compound & case & method & remark & valence band edge spin splitting (minority minus majority) [eV] & conduction-band-edge spin splitting ΔE$_{c}$ (minority − majority) [eV] \\
\hline
Br-substituted 2H-MoSe$_{2}$ (P63/mmc, 2.08% of Se replaced, N_Br = 6.7×10²⁰ cm⁻³) & periodically doped bulk layered solid, neutral dopants, cell held at the pristine r2SCAN+rVV10 size and shape, no spin-orbit interaction & HSE06 on r2SCAN+rVV10 geometries & not checked against measurements; unreliable, as the coarse k-mesh may polarize the carriers falsely; its carriers are neither clearly free nor bound & 0.010 & 0.010 \\